Formula & Space group & Case & Functional & Result \\
\hline
Ga2AlP2As & Cm & (010) surface, 7.8 Å film & HSE06 & VBM depth below vacuum 5.8 eV \\
Y2ScInN4 & R-3m & (11-20) surface, 8.3 Å film & PET-OMAD-S (machine-learned potential) & γ$_{surf}$ 2.2 J/m² \\
TaW$_{3}$Si$_{8}$ & Cmmm & - & PET-MAD-S 1.6 (machine-learned potential) & atomic volume 14 Å3/atom \\
Cs$_{5}$Sr$_{2}$Bi$_{3}$ & I4/mmm & - & PBE & calculated band-gap energy 0.0 eV \\